delta′-niobium nitride, initial structure: NiAs type
functional: LDA
remark: doubtful: it includes the strain energy of another functional's geometry
energy relative to the P63/mmc structure: 124.9 meV/atom